Simulation summary

r²SCAN run on Ca₂Cu₃Ge (P6₃/mmc) finished: V/N = 17.4 A^3/atom
HSE06 run on K₃AgMn₂Br₉ (P3̄m1) finished: size of the largest magnetic moment inside any manganese atomic sphere = 4.38 Bohr magnetons, size of the largest magnetic moment inside any silver atomic sphere = 0.13 Bohr magnetons
r2SCAN shifted to the HSE06 gap + spin-orbit coupling run on Cs6Po2O (P-3m1) finished: ordinary index no at 589 nm (E ⊥ c) = 2.45, refractive index nc at 589 nm = 2.61
HSE06 run on K₄Cu₃Br₁₀ (I4/mmm) finished: size of the largest magnetic moment inside any copper atomic sphere = 0.39 Bohr magnetons, size of the largest magnetic moment inside any bromine atomic sphere = 0.11 Bohr magnetons
r²SCAN run on La₄Cu₃MoO₁₂ (P2₁/m) finished: nearest-neighbour bond length d(Cu–O) = 1.82 Å, nearest-neighbour bond length d(Mo–O) = 1.82 Å, nearest-neighbour bond length d(La–O) = 2.40 Å
r²SCAN run on Ti₃NbGa₂ (P4/mmm) finished: C_abs/V of a small sphere in water (400–700 nm) = 13 μm²/μm³, C_abs/V of a small sphere in water (700–1350 nm) = 4.3 μm²/μm³
r²SCAN run on Ti₂P (I4/mmm) finished: reflectance at a wavelength of 450 nm = 44 %, reflectance at a wavelength of 550 nm = 51 %, reflectance at a wavelength of 633 nm = 58 %, reflectance at a wavelength of 650 nm = 59 %
r²SCAN run on MgIn₂Sn₅ (Imm2) finished: V/N = 26.2 A^3/atom
r²SCAN run on La₃IrAg (P1̄) finished: E_form = -0.49 eV/atom
r²SCAN run on Sr₃Pt₂In₃ (C2/m) finished: L* value = 81, a* value = -2, b* (CIELAB color) = 8, C*ab = 9
r2SCAN+rVV10 run on Ag₂AuGeTe₄ (I4̄2m) finished: silver 4d occupation number per atom = 9.8, centroid of the occupied Ag 4d PDOS (EF = 0) = -4.27 eV, gold 5d occupation number per atom = 9.7, centroid of the occupied Au 5d PDOS (EF = 0) = -4.01 eV, germanium 4s occupation number per atom = 1.5, centroid of the occupied Ge 4s PDOS (EF = 0) = -9.42 eV
r2SCAN shifted to the HSE06 gap + spin-orbit coupling run on RaPb₂Se₃ (Immm) finished: index of refraction for a-polarized light (589 nm) = 4.25, refractive index at 589 nm for light polarized along b = 4.27, refractive index nc at 589 nm = 3.94
r²SCAN run on Sr₂Zn₆Si₃ (P6̄2m) finished: mean Bader atomic volume of strontium = 18.3 Å³, mean Bader atomic volume of zinc = 17.2 Å³, mean Bader atomic volume of silicon = 23.6 Å³
r²SCAN run on Cu₅Zn (P6̄2m) finished: distance between nearest copper atoms = 2.54 Å, nearest-neighbour bond length d(Cu–Zn) = 2.55 Å
r²SCAN run on ThTeO₅ (C2/c) finished: mean Bader atomic volume of thorium = 17.8 Å³, mean Bader atomic volume of tellurium = 8.6 Å³, mean Bader atomic volume of oxygen = 15.5 Å³
r²SCAN run on V₂AuAl (P4/mmm) finished: interband part of Im ε(ω) at a photon energy of 3 eV = 20, interband part of Im ε(ω) at a photon energy of 5 eV = 7.4
r2SCAN+rVV10 run on ordered K₁.₅Na₀.₅MgCl₄ (P3̄m1) finished: E_form = -2.19 eV/atom
r2SCAN + spin-orbit coupling run on Pb₄SnS₅ (I4/mmm) finished: spin-orbit-induced spin splitting in the valence band = 0.00 meV, spin-splitting parameter α of the valence band = 0.00 eV Å, conduction-band spin splitting = 0.00 meV, spin-splitting coefficient αCB = 0.00 eV Å
r²SCAN run on Sr₃Rh₂Ga₉ (Immm) (remark: metallic, and in good metals electrons carry most of the heat) finished: bulk-to-shear modulus ratio = 1.42, longitudinal sound velocity vL = 4.06 km/s, transverse wave speed cT = 2.45 km/s, mean sound speed = 2.71 km/s, TD = 296 K, minimum lattice contribution to the thermal conductivity = 0.67 W m-1 K-1
r²SCAN run on ordered LaOI₀.₅Cl₀.₅ (P4mm) finished: mean Bader atomic volume of lanthanum = 19.9 Å³, mean Bader atomic volume of oxygen = 13.2 Å³, mean Bader atomic volume of iodine = 43.7 Å³, mean Bader atomic volume of chlorine = 29.8 Å³
HSE06 run on SrTiO3 (R-3c) finished: calculated lowest direct bandgap = 3.40 eV, calculated band gap with SOC = 3.39 eV; vs experiment: SrTiO3 (cubic perovskite, Pm-3m): smallest direct gap = 3.75 eV (Γ-Γ); SrTiO3 (perovskite): band gap = 3.2 eV (indirect, approximate)
r²SCAN run on Nb3W2Mo (Cmmm) finished: electronic DOS at the Fermi energy = 0.55 per eV per atom
r2SCAN+rVV10 shifted to the HSE06 gap run on C₁₈H₃₄N₄O₆ (P1̄) finished: refractive index n for 589 nm light polarised at 37° to the c axis = 1.57, index of refraction at 40° to the b-axis for a wavelength of 589 nm = 1.63, 589 nm refractive index along an indicatrix axis inclined at 34° to a = 1.65
r²SCAN run on Y₆ZrS₈ (Fm3̄m) finished: Fermi-level DOS projected onto Y 4d orbitals (per eV per Y atom) = 0.57, Fermi-level DOS projected onto Zr 4d orbitals (per eV per Zr atom) = 2.00, Fermi-level DOS projected onto S 3p orbitals (per eV per S atom) = 0.079